Within r²SCAN+rVV10, the reaction C6H4N3* + H2O → benzotriazole + OH* at a full inhibitor layer of benzotriazole (bound by benzotriazole + OH* → C6H4N3* + H2O; 2.1 per nm²) on a-SiO$_2$ with an OH site density of 4.1 sites/nm² (cell footprint 1.45 nm²) (remark: one patch of a glass that a learned potential made; the slab has a lower form) is found to have an O–Si bond length of the newly formed bond in the product of 1.60 angstrom.

Within r²SCAN+rVV10, the reaction C2F3O2* + H2O → CF3COOH + OH* at a full inhibitor layer of CF3COOH (bound by CF3COOH + NH2* → C2O2F3* + NH3; 3.4 per nm²) on a-Si$_3$N$_4$ slab terminated by NH$_2$ (4.3 nm⁻²) and NH (4.3 nm⁻²) (cell footprint 1.16 nm²) (remark: its edge-sharing tetrahedra may be unusually reactive; one patch of a glass that a learned potential made; the slab has a lower form) is found to have an O–Si bond length of the newly formed bond in the product of 1.63 angstrom.